Relaxed structures from a DFT study of interstitial H in amorphous In-Ga-Sn oxide (In:Ga:Sn = 4:1:1)

They can include metastable forms and reference structures, such as a clean host or a free molecule. Learned potentials proposed many of the starting structures, and made any amorphous part.

A periodic cell (Ga10HIn40O95Sn10, charge +1), relaxed in r2SCAN:
156
Lattice="12.5766 0 0 0 12.5766 0 0 0 12.5766" pbc="T T T"
O 0.909 5.549 0.028
O 3.595 4.13 0.269
Sn 1.151 0.456 0.653
O 0.957 2.728 0.717
O 10.833 10.021 0.75
In 10.232 5.456 0.787
O 8.755 7.226 0.796
O 10.442 3.368 1.114
O 7.253 4.543 1.073
Ga 4.584 7.529 1.105
O 8.337 1.572 1.242
O 5.421 1.949 1.198
Ga 0.827 7.133 1.21
O 6.304 8.308 1.197
In 2.223 9.874 1.247
O 11.748 0.747 1.266
O 3.009 0.794 1.302
O 11.54 6.963 1.304
Sn 1.917 4.353 1.525
O 5.417 11.38 1.47
In 5.311 3.962 1.804
In 10.146 8.429 1.867
Sn 7.674 12.264 1.909
O 2.322 6.261 2.055
O 1.113 11.457 2.054
O 5.143 6.114 2.202
In 7.373 6.537 2.234
O 3.864 8.919 2.204
In 11.391 11.365 2.198
Ga 5.965 9.802 2.328
O 0.914 8.594 2.386
O 7.81 10.305 2.358
In 11.913 2.556 2.461
In 8.592 3.251 2.519
In 4.545 0.474 2.673
O 3.376 3.674 2.785
O 9.241 5.251 2.751
O 0.314 4.427 2.946
O 9.456 12.177 2.923
O 8.773 7.959 3.379
O 6.545 0.382 3.46
O 10.91 9.577 3.531
O 0.892 1.63 3.561
O 6.751 3.346 3.656
In 3.597 6.41 3.74
O 10.153 2.335 3.859
O 5.733 9.691 4.129
O 3.453 11.869 4.111
O 11.82 12.05 4.129
In 1.311 12.127 4.114
In 8.852 9.963 4.241
In 0.083 8.592 4.286
O 7.006 6.404 4.361
In 9.418 6.32 4.543
In 3.695 9.755 4.509
Ga 3.473 3.388 4.604
Sn 10.134 0.393 4.677
O 11.54 6.7 4.664
O 4.253 1.74 4.808
O 4.546 4.874 4.875
Sn 0.324 5.226 4.877
O 1.821 6.557 4.896
O 1.607 10.008 4.898
Sn 6.564 4.658 5.21
O 4.173 7.779 5.183
In 6.475 1.473 5.278
O 1.857 3.834 5.378
In 0.508 2.284 5.49
In 6.196 8.037 5.578
O 8.69 4.467 5.676
O 9.351 11.448 5.721
O 8.614 1.436 5.849
O 11.553 3.896 5.765
O 7.805 9.265 5.837
Ga 9.835 2.967 5.977
O 1.461 0.443 6.127
In 3.651 0.152 6.243
O 11.303 1.302 6.159
O 9.321 7.064 6.448
O 0.16 8.456 6.399
O 6.19 3.181 6.522
O 3.42 10.637 6.716
O 5.717 0.176 6.793
O 6.451 5.79 6.983
In 2.475 6.272 6.964
O 0.413 5.671 7.071
In 11.327 7.198 7.106
Sn 1.596 9.662 7.075
O 0.084 10.935 7.378
In 8.648 12.408 7.505
Sn 12.507 0.411 7.625
O 3.496 4.534 7.555
O 2.826 8.169 7.594
In 8.575 5.504 7.689
O 6.085 8.568 7.743
O 0.622 2.476 7.837
In 8.339 8.93 7.762
O 9.858 3.13 7.962
Sn 5.516 4.34 8.113
In 11.835 4.147 8.158
O 10.438 8.83 8.186
O 3.227 0.756 8.312
In 4.439 9.717 8.307
O 10.653 12.318 8.268
Ga 11.127 10.484 8.389
In 2.74 2.784 8.499
O 10.546 5.825 8.531
O 7.614 1.097 8.832
O 8.36 10.769 8.8
In 5.448 0.677 8.895
O 8.142 7.208 9.013
O 4.937 2.714 9.084
O 7.503 4.253 9.097
Ga 8.513 2.655 9.218
O 0.585 0.12 9.45
O 2.073 9.938 9.388
O 5.031 5.59 9.621
In 6.107 7.37 9.595
O 4.638 11.391 9.609
O 4.519 8.588 10.02
O 12.522 4.499 10.109
In 2.464 11.938 10.059
O 2.078 6.711 10.153
In 9.895 7.097 10.219
O 11.395 10.554 10.176
H 5.564 3.204 10.503
O 2.614 3.513 10.451
Ga 11.774 12.346 10.748
Ga 0.467 6.093 10.842
O 11.861 7.479 10.756
Sn 2.745 8.567 10.861
In 8.689 10.847 10.928
O 11.692 1.681 11.05
O 8.548 2.611 11.114
In 0.746 2.868 11.134
In 3.539 5.351 11.056
O 5.195 0.723 11.211
O 9.289 8.82 11.313
O 6.845 9.742 11.34
O 2.138 1.032 11.424
O 5.859 3.434 11.432
O 9.555 5.373 11.403
In 7.543 4.777 11.451
O 6.795 6.749 11.476
O 9.996 12.364 11.458
In 11.938 9.375 11.723
In 5.35 11.149 11.801
O 3.305 10.334 11.993
O 0.463 11.569 11.98
In 6.899 1.62 12.139
In 3.827 2.03 12.246
O 3.713 7.19 12.168
Ga 7.636 8.25 12.197
In 10.091 1.674 12.391
O 1.248 8.55 12.359
O 7.422 12.127 12.431

A periodic cell (Ga10HIn40O95Sn10, charge +1), relaxed in HSE06:
156
Lattice="12.5766 0 0 0 12.5766 0 0 0 12.5766" pbc="T T T"
O 0.903 5.539 0.039
O 3.592 4.116 0.261
Sn 1.165 0.444 0.644
O 0.99 2.726 0.716
O 10.864 10.01 0.727
In 10.202 5.453 0.788
O 8.713 7.249 0.79
O 10.453 3.374 1.109
O 7.223 4.582 1.061
O 8.332 1.628 1.237
O 5.414 1.966 1.209
Ga 0.799 7.104 1.213
Ga 4.575 7.558 1.156
O 6.289 8.333 1.224
O 3.011 0.774 1.315
O 11.784 0.75 1.257
O 11.503 6.951 1.292
In 2.207 9.84 1.295
Sn 1.928 4.348 1.53
O 5.453 11.389 1.518
In 5.31 3.977 1.811
In 10.121 8.438 1.825
Sn 7.7 12.314 1.93
O 1.11 11.447 2.044
O 2.29 6.243 2.092
O 5.133 6.125 2.228
In 7.362 6.545 2.244
In 11.377 11.379 2.17
O 3.799 8.873 2.294
Ga 6.06 9.83 2.35
In 11.918 2.551 2.447
O 0.864 8.568 2.371
O 7.872 10.358 2.404
In 8.595 3.256 2.535
In 4.556 0.479 2.685
O 9.216 5.249 2.734
O 3.383 3.664 2.776
O 0.333 4.394 2.949
O 9.5 12.281 2.862
O 8.786 7.941 3.365
O 6.559 0.424 3.464
O 10.866 9.59 3.489
O 0.862 1.618 3.571
O 6.755 3.387 3.641
In 3.589 6.423 3.762
O 10.163 2.347 3.862
O 5.773 9.688 4.133
O 3.444 11.863 4.106
O 11.813 12.018 4.118
In 1.301 12.137 4.082
In 0.002 8.578 4.222
In 8.858 9.915 4.274
O 7 6.42 4.375
In 3.727 9.754 4.438
In 9.438 6.304 4.52
Ga 3.476 3.385 4.595
O 11.559 6.657 4.569
Sn 10.145 0.399 4.656
O 4.248 1.733 4.8
O 1.612 9.972 4.811
O 4.545 4.874 4.865
Sn 0.33 5.209 4.863
O 1.84 6.511 4.943
Sn 6.559 4.673 5.202
O 4.173 7.811 5.181
In 6.474 1.472 5.3
O 1.854 3.812 5.369
In 0.503 2.28 5.493
In 6.183 8.046 5.606
O 8.678 4.46 5.672
O 9.3 11.471 5.666
O 8.626 1.439 5.843
O 11.565 3.889 5.762
O 7.847 9.189 5.869
Ga 9.835 2.973 5.972
O 1.453 0.423 6.108
O 11.316 1.277 6.148
In 3.639 0.134 6.233
O 0.052 8.496 6.303
O 9.384 7.01 6.418
O 6.177 3.193 6.497
O 3.396 10.617 6.708
O 5.681 0.19 6.785
Sn 1.581 9.628 6.873
O 6.439 5.781 6.99
In 2.444 6.243 6.995
O 0.381 5.685 7.08
In 11.325 7.196 7.131
O 0.184 10.906 7.443
In 8.693 12.413 7.499
Sn 12.528 0.396 7.605
O 3.491 4.531 7.567
O 2.701 8.167 7.597
In 8.574 5.52 7.669
O 6.03 8.605 7.743
O 0.623 2.472 7.823
In 8.313 8.983 7.816
O 9.876 3.119 7.957
Sn 5.518 4.319 8.106
In 11.829 4.145 8.169
O 10.429 8.844 8.169
O 10.69 12.257 8.2
O 3.21 0.761 8.295
In 4.335 9.707 8.362
Ga 11.2 10.45 8.4
In 2.738 2.782 8.504
O 10.532 5.824 8.551
O 7.62 1.107 8.778
O 8.337 10.81 8.818
In 5.456 0.663 8.885
O 8.139 7.226 8.978
O 4.943 2.693 9.067
O 7.507 4.257 9.064
Ga 8.507 2.663 9.203
O 0.567 0.141 9.441
In 6.092 7.333 9.527
O 2.17 9.949 9.547
O 5.03 5.556 9.618
O 4.633 11.41 9.619
O 4.534 8.539 10.026
In 2.461 11.979 10.002
O 12.529 4.509 10.11
O 2.099 6.72 10.21
In 9.881 7.092 10.228
O 11.404 10.558 10.188
O 2.599 3.52 10.436
H 5.577 3.197 10.501
O 11.848 7.479 10.772
Ga 11.786 12.354 10.763
Ga 0.474 6.106 10.851
Sn 2.801 8.569 10.947
In 8.695 10.858 10.943
O 11.716 1.687 11.083
O 8.543 2.601 11.095
In 3.542 5.348 11.063
O 5.207 0.72 11.242
In 0.75 2.89 11.155
O 9.246 8.817 11.274
O 2.159 1.019 11.427
O 5.876 3.433 11.419
O 9.518 5.386 11.417
O 6.794 6.772 11.419
O 6.858 9.809 11.407
O 9.997 12.384 11.437
In 7.517 4.801 11.457
In 11.997 9.386 11.712
In 5.345 11.171 11.852
O 0.471 11.574 11.98
O 3.41 10.224 12.148
In 6.898 1.637 12.154
O 3.736 7.164 12.215
Ga 7.609 8.259 12.17
In 3.828 2.01 12.278
In 10.082 1.697 12.373
O 1.257 8.536 12.383
O 7.447 12.17 12.484

A periodic cell (Ga10HIn40O95Sn10, charge +1), relaxed in r2SCAN:
156
Lattice="12.5766 0 0 0 12.5766 0 0 0 12.5766" pbc="T T T"
O 3.411 4.035 0.017
O 0.817 5.548 0.02
Sn 1.166 0.626 0.71
O 0.856 2.689 0.789
In 10.215 5.465 0.765
O 8.796 7.287 0.838
O 10.867 9.992 0.823
Ga 4.623 7.534 0.938
O 10.421 3.387 1.115
O 3.089 0.691 1.19
O 7.35 4.608 1.206
Ga 0.832 7.136 1.176
O 6.326 8.33 1.186
In 2.207 9.88 1.245
O 11.697 0.717 1.282
O 8.41 1.541 1.316
O 5.449 1.885 1.285
O 11.537 6.979 1.284
In 5.284 4.007 1.39
Sn 1.859 4.315 1.399
O 5.344 11.308 1.539
O 5.137 6.094 2.026
O 2.304 6.209 1.96
In 10.2 8.411 1.992
Sn 7.728 12.241 2.003
O 3.85 8.814 2.106
O 1.117 11.474 2.053
In 7.388 6.543 2.244
In 11.453 11.35 2.237
In 11.908 2.575 2.418
O 0.925 8.571 2.401
Ga 5.925 9.755 2.389
O 7.761 10.277 2.473
In 8.619 3.273 2.551
O 3.389 3.657 2.58
In 4.555 0.483 2.691
O 9.352 5.265 2.786
O 9.49 12.071 3.005
O 0.345 4.38 3.056
O 0.953 1.538 3.434
O 6.566 0.272 3.522
O 8.781 7.948 3.453
In 3.635 6.433 3.566
O 10.984 9.514 3.659
O 6.944 3.202 3.847
O 10.212 2.311 3.902
O 3.456 11.85 4.137
In 1.334 12.04 4.128
O 5.632 9.525 4.166
O 11.848 12.057 4.167
O 6.962 6.375 4.335
In 0.197 8.486 4.348
In 8.876 9.939 4.321
Ga 3.512 3.335 4.381
O 4.339 1.72 4.616
In 9.437 6.287 4.577
Sn 10.147 0.361 4.712
O 4.548 4.838 4.676
O 1.8 6.574 4.739
In 3.685 9.781 4.705
O 11.568 6.662 4.885
Sn 0.396 5.167 4.967
O 1.598 9.964 4.984
Sn 6.522 4.631 5.21
O 4.123 7.657 5.24
In 6.528 1.489 5.269
In 0.407 2.175 5.29
O 1.943 3.615 5.391
In 6.201 7.942 5.645
O 8.731 4.504 5.718
O 11.592 3.861 5.812
O 9.434 11.412 5.812
O 8.646 1.407 5.879
O 7.677 9.366 5.869
Ga 9.82 2.967 5.977
O 1.402 0.455 6.121
In 3.669 0.307 6.19
O 11.287 1.28 6.191
O 9.21 7.185 6.422
O 6.173 3.19 6.558
O 0.374 8.282 6.567
In 2.722 6.612 6.699
O 5.715 0.223 6.828
O 3.366 10.799 6.751
O 6.461 5.807 6.96
O 0.829 5.369 7.087
In 11.213 7.381 7.057
Sn 1.588 9.741 7.252
O 3.761 4.955 7.397
O 0.017 10.944 7.364
In 8.725 12.434 7.54
Sn 12.519 0.436 7.64
O 3.182 1.76 7.627
O 2.978 8.368 7.646
In 2.209 3.638 7.702
In 8.514 5.571 7.661
O 6.043 8.611 7.793
In 8.259 9.017 7.789
O 0.381 2.476 8.038
O 9.814 3.155 7.955
In 11.697 4.205 8.146
H 3.928 2.097 8.234
Sn 5.548 4.29 8.201
O 10.366 8.947 8.175
In 4.481 9.888 8.32
O 10.539 5.935 8.412
O 10.691 12.365 8.406
Ga 11.133 10.535 8.483
O 7.721 1.104 8.867
O 8.288 10.837 8.86
In 5.636 0.685 8.967
O 8.09 7.261 9.018
O 4.995 2.63 9.124
O 7.533 4.286 9.13
Ga 8.544 2.694 9.267
O 0.705 0.172 9.444
O 4.3 11.67 9.413
O 1.899 9.895 9.456
O 5.145 5.566 9.718
In 6.04 7.444 9.669
O 2.427 3.76 9.805
O 12.32 4.387 10.123
O 1.962 6.691 10.109
O 4.488 8.747 10.051
In 9.802 7.049 10.219
O 11.603 10.523 10.229
In 0.865 2.528 10.371
In 2.326 11.765 10.445
O 11.776 7.344 10.733
Ga 0.392 5.937 10.811
Sn 2.669 8.492 10.814
Ga 11.817 12.321 10.796
In 3.437 5.261 10.852
In 8.647 10.905 10.983
O 11.77 1.613 11.079
O 8.603 2.583 11.14
O 5.39 0.593 11.231
O 2.257 1.192 11.346
O 9.347 8.865 11.31
O 6.842 9.754 11.342
In 7.431 4.78 11.449
O 9.449 5.37 11.408
O 6.816 6.817 11.513
O 10.045 12.314 11.508
In 11.732 9.166 11.738
O 5.883 3.45 11.835
O 3.708 7.129 12.035
O 3.294 10.363 11.97
In 5.376 11.131 11.98
O 0.658 11.73 11.973
In 6.983 1.637 12.228
In 3.994 1.961 12.165
Ga 7.678 8.289 12.248
O 1.199 8.569 12.343
In 10.163 1.675 12.402
O 7.467 12.079 12.557

A periodic cell (Ga10HIn40O95Sn10, charge +1), relaxed in HSE06:
156
Lattice="12.5766 0 0 0 12.5766 0 0 0 12.5766" pbc="T T T"
O 3.403 4.045 0.039
O 0.765 5.548 0.048
O 7.512 12.14 0.005
Sn 1.165 0.652 0.704
O 0.882 2.7 0.834
In 10.184 5.475 0.785
O 10.876 10.003 0.827
O 8.722 7.327 0.851
Ga 4.52 7.609 1.043
O 10.433 3.404 1.12
O 3.077 0.704 1.221
O 7.312 4.652 1.25
O 11.471 7.019 1.242
Ga 0.779 7.15 1.183
O 6.256 8.363 1.198
In 2.078 9.918 1.17
O 11.712 0.741 1.273
O 8.409 1.613 1.312
O 5.418 1.933 1.308
In 5.269 4.048 1.37
Sn 1.835 4.347 1.411
O 5.384 11.311 1.519
O 2.26 6.238 1.967
In 10.138 8.447 1.972
Sn 7.796 12.313 2
O 5.1 6.136 2.053
O 1.089 11.504 2.053
O 3.668 8.897 2.15
In 11.444 11.384 2.223
In 7.347 6.566 2.27
In 11.907 2.585 2.43
O 0.833 8.591 2.392
Ga 6.096 9.828 2.363
O 7.887 10.338 2.47
In 8.625 3.298 2.572
O 3.375 3.804 2.643
In 4.578 0.446 2.681
O 9.346 5.277 2.788
O 9.545 12.187 2.972
O 0.341 4.378 3.079
O 6.595 0.278 3.501
O 0.92 1.532 3.458
O 8.752 7.946 3.454
In 3.608 6.231 3.588
O 10.927 9.512 3.655
O 10.238 2.323 3.926
O 6.999 3.187 3.899
O 5.652 9.506 4.082
O 3.455 11.781 4.1
In 1.341 12.048 4.118
O 11.857 12.008 4.174
In 0.127 8.505 4.33
In 3.623 9.621 4.282
Ga 3.518 3.277 4.409
O 6.949 6.364 4.365
In 8.897 9.919 4.362
O 4.339 1.661 4.58
In 9.437 6.295 4.572
Sn 10.184 0.369 4.72
O 4.582 4.753 4.745
O 1.823 6.501 4.76
O 11.568 6.639 4.874
O 1.636 9.921 4.932
Sn 0.388 5.151 4.99
O 4.124 7.625 5.138
Sn 6.556 4.614 5.244
In 6.551 1.472 5.277
In 0.419 2.166 5.315
O 1.95 3.59 5.403
In 6.162 7.989 5.601
O 8.751 4.515 5.731
O 11.605 3.84 5.835
O 9.422 11.43 5.788
O 8.678 1.4 5.888
O 7.67 9.355 5.873
Ga 9.825 2.968 5.986
O 1.408 0.437 6.109
In 3.688 0.236 6.162
O 11.32 1.25 6.205
O 9.223 7.181 6.409
O 0.305 8.328 6.497
O 6.207 3.166 6.57
In 2.764 6.578 6.672
O 5.715 0.22 6.816
O 3.303 10.855 6.869
O 6.467 5.764 7.001
O 0.837 5.347 7.093
In 11.197 7.39 7.062
Sn 1.616 9.737 7.12
O 3.771 4.945 7.426
O 0.067 10.928 7.39
O 3.216 1.77 7.539
Sn 12.556 0.41 7.644
O 2.932 8.34 7.592
In 8.778 12.434 7.554
In 2.225 3.626 7.714
In 8.519 5.583 7.656
O 6.007 8.61 7.763
In 8.234 9.044 7.798
O 9.834 3.145 7.963
H 3.959 2.071 8.145
O 0.401 2.458 8.052
In 11.71 4.2 8.146
O 10.351 8.972 8.147
Sn 5.562 4.254 8.208
In 4.413 9.859 8.345
O 10.539 5.932 8.404
O 10.732 12.332 8.399
Ga 11.19 10.51 8.499
O 7.734 1.102 8.844
O 8.285 10.851 8.87
In 5.658 0.66 8.959
O 8.095 7.278 8.991
O 5.014 2.592 9.101
O 7.551 4.288 9.138
Ga 8.548 2.692 9.266
O 0.726 0.16 9.453
O 1.982 9.873 9.477
O 4.401 11.623 9.517
In 6.024 7.392 9.589
O 5.147 5.52 9.734
O 2.437 3.753 9.815
O 4.484 8.668 10.03
O 12.336 4.376 10.114
O 1.965 6.676 10.169
In 9.773 7.037 10.22
O 11.646 10.506 10.247
In 0.881 2.513 10.352
In 2.339 11.738 10.448
O 11.745 7.319 10.722
Ga 0.377 5.928 10.827
Sn 2.678 8.485 10.837
Ga 11.848 12.306 10.818
In 3.436 5.265 10.867
In 8.655 10.925 10.993
O 11.822 1.597 11.121
O 8.616 2.562 11.134
O 5.397 0.632 11.275
O 9.341 8.867 11.299
O 2.265 1.186 11.359
In 7.41 4.815 11.44
O 9.416 5.389 11.44
O 6.826 6.844 11.442
O 6.861 9.819 11.397
O 10.069 12.32 11.497
In 11.671 9.126 11.735
O 5.902 3.483 11.854
O 3.296 10.348 11.982
In 5.36 11.164 11.958
O 0.696 11.732 11.994
O 3.688 7.165 12.099
In 6.981 1.674 12.244
In 3.98 1.952 12.207
Ga 7.633 8.302 12.227
O 1.153 8.563 12.33
In 10.178 1.697 12.388

A periodic cell (Ga10HIn40O95Sn10, charge +1), relaxed in r2SCAN:
156
Lattice="12.5766 0 0 0 12.5766 0 0 0 12.5766" pbc="T T T"
O 0.867 5.612 0.014
O 3.444 4.124 0.132
O 0.914 2.764 0.691
In 10.191 5.52 0.804
O 8.705 7.258 0.846
O 10.791 10.094 0.755
Sn 1.07 0.699 1.093
O 3.037 0.735 1.119
O 10.387 3.433 1.113
Ga 0.805 7.206 1.147
O 11.47 7.156 1.07
Ga 4.499 7.588 1.133
O 8.33 1.605 1.243
O 7.277 4.631 1.229
O 6.254 8.301 1.192
In 2.14 9.984 1.17
O 5.397 1.896 1.25
O 11.597 0.815 1.362
In 5.254 4.019 1.439
Sn 1.871 4.41 1.485
O 5.484 11.384 1.46
In 10.039 8.517 1.894
Sn 7.69 12.302 1.907
O 2.257 6.309 2.068
O 3.765 9.018 2.148
O 1.023 11.47 2.109
O 5.069 6.126 2.155
In 11.319 11.39 2.25
In 7.31 6.556 2.289
O 0.846 8.645 2.336
Ga 6.073 9.815 2.286
O 7.908 10.305 2.278
In 11.775 2.668 2.524
In 8.553 3.303 2.533
In 4.544 0.499 2.657
O 3.385 3.734 2.683
O 9.315 5.286 2.793
O 0.282 4.455 2.927
O 9.423 12.199 2.997
O 0.901 1.543 3.344
O 8.704 7.983 3.425
O 6.554 0.303 3.465
O 10.85 9.593 3.553
O 6.894 3.212 3.842
In 3.58 6.328 3.751
O 10.137 2.354 3.907
O 3.442 11.829 4.025
O 5.804 9.643 4.06
In 0.023 8.564 4.233
In 1.299 12.023 4.167
O 11.81 12.046 4.177
In 3.739 9.722 4.348
In 8.779 9.995 4.279
O 6.989 6.365 4.4
Ga 3.503 3.346 4.496
In 9.412 6.351 4.572
O 11.547 6.676 4.636
Sn 10.128 0.395 4.734
O 4.258 1.694 4.694
O 1.617 9.94 4.819
O 4.563 4.813 4.854
Sn 0.335 5.209 4.896
O 1.855 6.497 4.974
O 4.178 7.786 5.1
In 6.548 1.481 5.234
O 1.855 3.76 5.241
Sn 6.556 4.612 5.26
In 0.55 2.216 5.414
In 6.181 8.019 5.598
O 11.604 3.839 5.732
O 8.723 4.508 5.735
O 9.35 11.434 5.76
O 8.675 1.434 5.899
O 7.739 9.321 5.885
Ga 9.846 2.993 5.989
O 1.508 0.421 6.084
In 3.723 0.109 6.198
O 11.372 1.262 6.164
O 0.098 8.489 6.343
O 9.329 7.155 6.462
O 6.191 3.138 6.585
O 3.48 10.567 6.6
O 5.785 0.185 6.701
Sn 1.637 9.629 6.909
O 6.418 5.755 7.013
O 0.391 5.653 7.107
In 2.476 6.178 7.072
In 11.338 7.212 7.157
O 3.494 4.433 7.542
O 0.221 10.919 7.451
Sn 12.537 0.4 7.633
O 2.763 8.142 7.611
In 8.706 12.372 7.555
In 8.518 5.54 7.672
O 6.048 8.52 7.731
O 0.67 2.426 7.816
In 8.4 8.942 7.76
O 9.918 3.065 7.963
In 11.856 4.092 8.182
Sn 5.475 4.27 8.165
O 3.357 0.564 8.284
O 10.488 8.871 8.275
In 4.388 9.691 8.282
O 10.702 12.205 8.295
O 10.493 5.774 8.462
Ga 11.329 10.444 8.55
In 2.758 2.604 8.693
In 5.516 0.72 8.808
O 7.669 1.101 8.813
O 8.242 10.754 8.881
O 8.142 7.237 9.01
O 7.503 4.24 9.109
O 4.868 2.671 9.159
Ga 8.55 2.665 9.205
H 6.518 10.916 9.153
O 5.577 11.198 9.321
O 2.366 10.119 9.389
O 0.535 0.187 9.48
O 5.031 5.6 9.613
In 6.095 7.37 9.562
O 2.232 4.026 10.146
O 2.043 6.823 10.114
O 4.556 8.639 10.062
O 12.216 4.484 10.207
In 9.87 6.953 10.19
O 11.771 10.539 10.322
In 2.261 12.001 10.37
O 11.851 7.371 10.596
O 2.447 1.498 10.823
Ga 0.491 6.009 10.758
Sn 2.739 8.632 10.846
Ga 11.843 12.403 10.87
In 3.51 5.425 10.995
In 8.726 10.843 11.006
O 5.224 0.573 11.144
O 11.657 1.731 11.077
O 8.548 2.588 11.093
In 0.735 2.896 11.089
O 9.401 8.776 11.305
In 7.45 4.726 11.436
O 6.783 6.739 11.448
O 6.938 9.722 11.422
O 9.443 5.357 11.455
O 10.064 12.328 11.487
O 5.839 3.459 11.801
In 11.643 9.076 11.754
O 3.333 10.454 11.942
In 5.442 11.13 11.856
O 0.781 12.089 12.042
In 6.892 1.624 12.094
In 3.947 2.012 12.142
O 3.646 7.245 12.176
Ga 7.635 8.193 12.204
O 1.188 8.669 12.298
In 10.07 1.708 12.402
O 7.481 12.151 12.421

A periodic cell (Ga10HIn40O95Sn10, charge +1), relaxed in HSE06:
156
Lattice="12.5766 0 0 0 12.5766 0 0 0 12.5766" pbc="T T T"
O 0.863 5.604 0.029
O 3.445 4.121 0.121
O 0.945 2.754 0.669
In 10.157 5.52 0.812
O 10.808 10.073 0.767
O 8.683 7.282 0.85
Sn 1.068 0.708 1.126
O 3.029 0.728 1.137
O 10.387 3.442 1.111
O 11.449 7.12 1.101
O 8.328 1.642 1.241
O 5.375 1.915 1.245
Ga 0.783 7.183 1.161
Ga 4.502 7.611 1.153
O 6.251 8.327 1.217
In 2.116 9.954 1.2
O 7.254 4.655 1.253
O 11.6 0.827 1.355
In 5.241 4.037 1.411
Sn 1.872 4.4 1.478
O 5.47 11.376 1.5
In 10.043 8.504 1.892
Sn 7.717 12.339 1.931
O 2.229 6.286 2.092
O 1.014 11.462 2.106
O 5.059 6.141 2.159
O 3.721 8.994 2.18
In 11.308 11.403 2.235
In 7.305 6.563 2.303
O 0.814 8.624 2.334
Ga 6.114 9.836 2.32
O 7.923 10.35 2.342
In 11.759 2.664 2.519
In 8.544 3.315 2.534
In 4.547 0.508 2.66
O 3.387 3.741 2.664
O 9.297 5.285 2.793
O 0.299 4.411 2.928
O 9.454 12.265 2.966
O 0.884 1.518 3.323
O 6.561 0.341 3.448
O 8.72 7.968 3.424
O 10.829 9.598 3.543
In 3.58 6.323 3.751
O 10.149 2.359 3.908
O 6.931 3.218 3.875
O 3.433 11.822 4.027
O 5.8 9.64 4.08
In 12.555 8.553 4.207
In 1.287 12.009 4.156
O 11.802 12.03 4.164
In 3.74 9.717 4.327
In 8.794 9.964 4.303
O 6.982 6.375 4.412
Ga 3.507 3.343 4.471
In 9.432 6.342 4.567
O 11.57 6.641 4.567
Sn 10.141 0.401 4.728
O 4.262 1.692 4.65
O 4.572 4.803 4.832
O 1.609 9.919 4.777
Sn 0.341 5.185 4.879
O 1.872 6.443 4.993
O 4.17 7.791 5.086
In 6.569 1.497 5.229
O 1.857 3.726 5.228
Sn 6.556 4.624 5.264
In 0.548 2.198 5.404
In 6.162 8.026 5.611
O 11.621 3.825 5.72
O 8.73 4.515 5.742
O 9.321 11.451 5.73
O 8.7 1.439 5.892
O 7.771 9.258 5.896
Ga 9.853 3 5.983
In 3.737 0.102 6.147
O 1.492 0.404 6.06
O 11.393 1.238 6.158
O 0.057 8.491 6.298
O 9.387 7.128 6.453
O 5.794 0.19 6.65
O 6.181 3.154 6.576
O 3.448 10.559 6.605
Sn 1.62 9.607 6.826
O 6.431 5.75 7.022
O 0.374 5.652 7.107
In 2.455 6.175 7.069
In 11.352 7.207 7.187
O 0.273 10.899 7.481
In 8.742 12.376 7.549
Sn 12.573 0.39 7.628
O 3.508 4.47 7.559
O 2.691 8.143 7.614
In 8.536 5.55 7.663
O 6.003 8.532 7.721
O 0.669 2.416 7.818
In 8.419 8.959 7.774
O 9.931 3.072 7.957
O 3.393 0.659 8.16
In 11.859 4.086 8.187
Sn 5.49 4.275 8.167
O 10.507 8.881 8.267
In 4.337 9.694 8.301
O 10.734 12.187 8.259
O 10.494 5.779 8.494
Ga 11.364 10.442 8.555
In 5.518 0.732 8.743
In 2.789 2.618 8.656
O 7.677 1.109 8.761
O 8.255 10.767 8.875
O 8.142 7.256 8.984
O 7.523 4.252 9.098
H 6.472 10.935 9.117
O 4.905 2.674 9.15
Ga 8.55 2.667 9.192
O 5.542 11.225 9.261
O 0.535 0.171 9.484
In 6.084 7.365 9.523
O 2.39 10.122 9.492
O 5.055 5.583 9.635
O 4.543 8.608 10.048
O 2.284 3.963 10.158
O 12.275 4.47 10.192
O 2.038 6.816 10.163
In 9.839 6.956 10.206
O 11.768 10.548 10.332
In 2.202 11.954 10.473
O 11.813 7.356 10.644
O 2.469 1.438 10.826
Ga 0.475 6.014 10.787
Sn 2.759 8.621 10.893
Ga 11.825 12.419 10.87
In 3.505 5.418 10.986
In 8.706 10.861 11.002
O 11.657 1.741 11.079
O 8.543 2.568 11.077
In 0.764 2.859 11.07
O 5.247 0.57 11.171
O 9.379 8.796 11.295
In 7.43 4.75 11.417
O 6.808 6.774 11.406
O 9.415 5.367 11.469
O 6.926 9.775 11.461
O 10.045 12.341 11.474
In 11.642 9.087 11.747
O 5.863 3.476 11.814
In 5.433 11.163 11.93
O 3.344 10.426 12.016
In 6.889 1.639 12.107
O 0.743 12.109 12.071
In 3.937 1.989 12.152
O 3.666 7.239 12.194
Ga 7.621 8.218 12.2
O 1.18 8.66 12.309
In 10.065 1.73 12.39
O 7.485 12.173 12.48
